{"formula": "NaAlP2Se6", "case": "As_P defect in a sheet, 25% As-doped", "xc": "rev-vdW-DF2", "theoretical widest gap near the Fermi level [eV]": 1.969, "theoretical gap between filled and empty levels [eV]": 1.969}
{"formula": "cesium rubidium sulfide (CsRbS2)", "sg": "No. 44", "case": "V_Rb× defect, supercell size: 32 atoms", "xc": "DFT-PBEsol", "remark": "doubtful: the moment doesn't fit the electron count, so bands are partly filled on this k-mesh", "theoretical widest gap near the Fermi level [eV]": 1.743, "theoretical gap between filled and empty levels [eV]": 0.000}
{"formula": "wurtzite beryllium monoxide", "sg": "No. 186", "case": "Zn_Be defect, 1 out of 36", "xc": "DFT-PBEsol", "theoretical widest gap near the Fermi level [eV]": 6.604, "theoretical gap between filled and empty levels [eV]": 6.604, "measured": "undoped BeO (P63mc): band gap 10.6 eV"}
{"formula": "CsBC2F8", "sg": "No. 11", "case": "Cl_F defect (site 2 of 5), 1 out of 16", "xc": "DFT-HSE06", "theoretical widest gap near the Fermi level [eV]": 7.855, "theoretical gap between filled and empty levels [eV]": 7.855}
{"formula": "orthorhombic BaCu2S2", "case": "V_S× defect (site 2 of 2), supercell size: 40 atoms", "xc": "DFT-HSE06", "theoretical widest gap near the Fermi level [eV]": 1.424, "theoretical gap between filled and empty levels [eV]": 1.424, "measured": "undoped BaCu2S2 (α, Pnma): band gap 2.3 eV"}
{"formula": "In3GaTeSe3", "sg": "No. 160", "case": "Zn_Ga defect, 1 out of 4", "xc": "r²SCAN+rVV10", "theoretical widest gap near the Fermi level [eV]": 0.397, "theoretical gap between filled and empty levels [eV]": 0.000}
{"formula": "diyttrium triselenide (Y2Se3)", "sg": "No. 12", "case": "V_Se× defect (site 1 of 2), supercell size: 30 atoms", "xc": "DFT (LDA)", "remark": "doubtful: the moment doesn't fit the electron count, so bands are partly filled on this k-mesh", "theoretical widest gap near the Fermi level [eV]": 1.215, "theoretical gap between filled and empty levels [eV]": 0.000}
{"formula": "Zr2Sn3S3Se7", "sg": "No. 1", "case": "V_Se× defect (site 4 of 7), supercell size: 30 atoms", "xc": "B1WC", "theoretical widest gap near the Fermi level [eV]": 1.040, "theoretical gap between filled and empty levels [eV]": 1.040}